cubic platinum dialuminide (PtAl$_2$) (space group Fm-3m), substitutional La impurity at the Pt site / DFT (r2SCAN) / QTAIM atomic charge q(La) 1.47 e / La site moment, m(La) 0 μB / defect relaxation volume 9.0 Å^3 / d$_{min}$(La-Pt) 2.84 Å / d$_{min}$(La-Al) 3.21 Å
(La, P)-codoped t-Hf$_{0.5}$Zr$_{0.5}$O$_2$ (P42/nmc) with dopants on 3.12% and 3.12% of cation sites, respectively, fully relaxed, single Hf$_{15}$Zr$_{15}$LaPO$_{64}$ SQS / DFT (PBEsol) (remark: the same calculation in r2SCAN+rVV10 missed its lab check; the tetragonal cell is distorted, and is tetragonal only on average; linear only in small fields) / ⟨ε^S⟩, static relative permittivity 42.2 / ε$_{min}$^S (static, smallest principal value) 23.6 / ε$_2$^S (static, ε$_1$^S ≤ ε$_2$^S ≤ ε$_3$^S, principal values) 47.6 / largest principal static ε$_r$ at constant strain 55.3
β-trisilicon tetranitride (space group P6$_3$/m), substitutional Ba impurity at the Si site / hybrid DFT (HSE06) (remark: a further charge may be stable) / most positive thermodynamically stable charge state 1 e
oxygen in-diffusion at Pt(111), most weakly bound O adatom at a coverage of 4.2 atoms/nm² (2 per cell), the rest remaining adsorbed, from its most stable surface site to its most stable subsurface site within 2.15 Å of the surface / BEEF-vdW on rescaled rev-vdW-DF2 geometries (remark: not checked against measurements) / ZPE-uncorrected overall barrier 1.32 eV
M-phase (P21/c) Hf$_{0.5}$Zr$_{0.5}$O$_2$ (001) film with 6 layers of metal ions and vacuum on both sides, Hf and Zr alternating by plane, 2×1 in-plane cell, bare surfaces, substitutional La on Hf (2) and O vacancies (1) per 53 Å² cell, dopants in the subsurface cation layer at the face with the lower undoped vacuum level / r2SCAN on r2SCAN+rVV10 geometries (remark: not checked against measurements; the doped film is only metastable) / La doping energy ΔE with uptake of La$_2$O$_3$ (hexagonal) and release of HfO$_2$ (monoclinic) 0.499 eV per La / change in the vacuum-level step ΔE$_{vac}$ due to doping (high-E$_{vac}$ minus low-E$_{vac}$ surface, labeled before doping) 0.82 eV
wurtzite CaO alloyed with Zn, 8 Zn for Ca in 16 formula units, single SQS, zero stress, space group P1 / r2SCAN+rVV10 (remark: not checked against measurements; the wurtzite cell's phonons weren't tested) / smallest unit cell dimension 3.524 Å / intermediate lattice parameter 3.549 Å / lattice constant along the longest crystallographic axis 5.183 Å / V/f.u. 28.04 Å^3 / greatest distance of any atom from its ideal site 1.26 Å
aqueous species Ru(C$_2$H$_3$N$_3$)$_2$(OH)(H$_2$O)$_3$²⁺, octahedral, doublet, ligand bound by 2 ring N, protonated at ring N ×2; ligand, in any protonation state: 1,2,4-triazole / ωB97M-V/SMD//B3LYP-D4 with no outer waters / intrinsic atomic orbital (IAO) charge of the Ru atom 1.25 e / mean intrinsic atomic orbital charge per 1,2,4-triazole ligand 0.36 e / mean q$_{IAO}$ per H₂O ligand 0.16 e / net charge of the coordinated OH group in the intrinsic atomic orbital basis -0.46 e / intrinsic atomic orbital (IAO) charge of the most positive hydrogen 0.446 e / electron spin population at the ruthenium centre 0.84
Si(100)-(2×1), with one Br on each dimer atom, one impact of a neutral 50 eV Ar atom, incident at 55° from the normal, on a line that passes 1.80 Å from Br 2.1 Å above the top and 1.84 Å from Br 2.1 Å above the top, slab at 0 K, at the moment of the greatest force on the projectile / DFT (r2SCAN) (remark: not checked against measurements; one trajectory, not a mean) / potential energy relative to the slab at rest and the projectile at infinity 22.37 eV
rock-salt MgO:(B,N) with 2 B_Mg and 2 N_O in 16 formula units, lowest arrangement found, stress-free, space group Cc, pseudocubic axes a ≤ b ≤ c, single domain at 0 K and fixed strain / r2SCAN+rVV10 with PBEsol's Born charges and ε∞ (remark: this method missed its lab check; the rock-salt cell is probably only metastable; r2SCAN+rVV10 misses the rise in permittivity seen in real (Be,Mg)O films) / mean static relative permittivity 9.80 / a-axis static dielectric constant 9.05 / static ε$_r$ along b 9.91 / static dielectric constant along c 10.4
Ge impurity at the (10-12) symmetric tilt boundary with [1-210] tilt axis in hexagonal close-packed Ru, solute on the Ru site 1.3 Å away from the interface plane, boundary area of 0.69 nm² per solute atom / DFT (r2SCAN) (remark: this method missed its lab check) / solute segregation energy, referenced to a substitutional site in bulk Ru (negative values favour segregation) -0.21 eV
hydroxylated α-cristobalite SiO$_2$(101) (single silanols, 4.9 OH/nm²), band of the O-H stretch of weakly hydrogen-bonded OH bonded to Si (the lower in wavenumber of 2 such; 2 modes per cell) at the reacting site before the step O-H* + HfI4 → O-HfI3* + HI, computational cell 1.6 nm² in area / rev-vdW-DF2 / mean internuclear distance r of the bonds taking part in the stretch 0.981 Å
second intermediate in the aqueous oxidation of the Cd-Te bond of Cd(OH)(H$_2$O)$_2$-TeH (a cluster model of CdTe) by Br$_2$, 3 further explicit waters, etchant at 1 mol/L, multistep oxidation; at this point: with the bond whole and no new group other than water on the metal after the oxidant has split / B3LYP-D4/C-PCM / Cd–Te distance to the leaving group 3.062 Å
a-InZnO (In:Zn = 1:5), O atom (bonded to 3 In and 1 Zn; 3.86 Å from the defect) at an O vacancy with one H 3.5 Å away (charge -1; as H on metal; the missing O was bonded to 1 In and 3 Zn; the metals nearest to the vacant site are In at 1.6 Å, Zn at 1.9 Å, Zn at 2.6 Å, Zn at 2.6 Å and Zn at 3.0 Å) / LAK on r2SCAN geometries (remark: such values missed their lab check; a learned potential made the glass; metals trap two of the electrons, and in HSE06 such forms are almost never as stable as charge +1; includes a lasting rearrangement of the glass) / electric quadrupole coupling constant C_Q of the O-17 nucleus 1.87 MHz
amorphous In-Ga-Zn-O (In:Ga:Zn = 3:1:2), O atom (bonded to 2 In and 2 Zn; 3.52 Å from the defect) at an O vacancy holding two H (charge +2; as one H on metal and a hydroxyl; the missing O was bonded to 4 In; nearest metals In at 2.1 Å, In at 2.3 Å, In at 2.3 Å, In at 2.6 Å and Ga at 3.5 Å) / DFT (r2SCAN) (remark: such values missed their lab check; a learned potential made the glass) / electric quadrupole coupling constant C_Q of the O-17 nucleus 1.34 MHz / quadrupolar asymmetry 0.81
gaseous P(SiH3), name: (silyl)phosphorus / binary-encounter-Bethe (BEB) theory on G0W0 levels//ωB97X-D3(BJ) (remark: this method missed its lab check) / peak electron-impact TICS 8.76 Å²
bare GaP(110), etch step (*P)2(*PH)GaBr → the surface without it + GaBr(g) (GaBr leaving; once the site has reacted with 1 HBr), 1.25 nm² cell / RPBE//r2SCAN+rVV10 (remark: not checked against measurements; a spin crossing wasn't calculated; it's only for a move to another site; the saddle may be that of another motion) / overall barrier including desorption (largest rise from any state to a later one) 2.59 eV
C-type yttrium(III) oxide, vacant Y site neighboring a H interstitial, charge -2, C1 symmetry, atom: the defect's H, with 1 O as neighbours / DFT (r2SCAN) / highest single-atom vibrational wavenumber with all other atoms frozen 3472 1/cm / Einstein wavenumber along the intermediate principal axis (all other atoms fixed) 804 1/cm / single-atom vibrational frequency in the softest direction with all other atoms frozen 599 1/cm
clean m-HfO$_2$(-111), surface O atom (bonded to 3 Hf, and to Cl of the adsorbate; 0.5 Å below the adsorbate-free surface's top heavy atom) beside intact adsorbed ClF3, at a coverage of 0.76/nm² / HSE06 ΔSCF on r2SCAN+rVV10 geometries (remark: its lab check passed, but had no case like this; at best metastable, as a reacted form is lower) / binding energy E$_b$ of the oxygen 1s level with respect to the vacuum level of the surface without adsorbates (calibrated to one measured line) 536.27 eV / binding energy offset of the oxygen 1s photoemission peak from the substrate's own peak 0.79 eV
amorphous In-Ga-Zn-O (In:Ga:Zn = 1:1:4), O atom (bonded to 3 Zn at 1.94 to 1.95 Å), undefected host, quenched structure no. 6 / r2SCAN with semicore states (remark: such values missed their lab check; a learned potential made the glass; the sign means little, as η is near 1) / electric quadrupole coupling constant C_Q of the O-17 nucleus 2.10 MHz
aqueous cleavage of the Ge-Ge bond of Ge(OGeH3)3-GeH3 (a cluster model of germanium under its native oxide) by F⁻, plus 3 explicit H2O, etchant conc. 1 M, proceeding associatively / ωB97M-V/SMD//B3LYP-D4 (remark: this method missed its lab check) / electronic energy of the pre-reaction complex with respect to the separated reactants -43.8 kJ/mol / ΔE$_{elec}$ of TS1 (Ge-F formation) vs. separated reactants -29.5 kJ/mol / ΔE$_{el}$ (separated reactants → INT1 adduct) -43.0 kJ/mol / electronic energy of the post-cleavage intermediate Int2 (new ligand on the central atom) relative to the separated-reactant asymptote 54.6 kJ/mol / ΔE$_{elec}$ of I3 relative to the reactant asymptote, bond broken and new group on the central atom 38.0 kJ/mol / TS4 electronic energy for the H-transfer step referenced to the reactants at infinite separation 56.8 kJ/mol
cubic scandium trialuminide (Al$_3$Sc) (space group Pm-3m), randomly distributed substitutional Nb on Sc sites, 12% of Sc sites, equivalent to 2.9 per 100 total lattice sites / LDA on PBEsol geometries / DOS at E$_F$ 0.33 states/(eV atom)
cubic hafnium(III) nitride (HfN) (space group Fm-3m), under [111] uniaxial tensile stress / DFT (r2SCAN) / lowest vibrational frequency of a small supercell strained 15% in tension (rigid translations removed, imaginary shown as negative) 2.24 THz / lowest vibrational frequency of a small supercell strained 17.5% in tension (rigid translations removed, imaginary shown as negative) 1.83 THz
cubic PdCu$_3$ (space group Pm-3m), mode I cleavage on (100), AuCu₃-type structure, d = 1.84 Å at the cleavage plane, terminations Cu and Cu–Pd / PBEsol on rescaled r2SCAN geometries (remark: not checked against measurements) / relaxed W$_{sep}$ (1×1 cell, total for the two surfaces) 3.72 J m⁻² / ideal work of separation W$_{sep}$ to create two unrelaxed surfaces 3.76 J m⁻² / peak cohesive stress in unrelaxed cleavage, approximated by the stress at r2SCAN's peak-stress opening 25.7 GPa
process AsCl$_2$(NiPr$_2$)(g) + e⁻ → AsCl$_2$(g) + NiPr$_2$⁺(g, rearranged) + 2e⁻ / r2SCAN-D4//ωB97X-D3(BJ) (remark: not checked against measurements) / 0 K thermochemical threshold energy 7.03 eV